MgZrIrAl (space group F-43m)
functional: PBEsol
bulk elastic modulus: 151 GPa

NaCu3ZrTeSeS2 (space group Cm)
functional: PBEsol
bulk elastic modulus: 45 GPa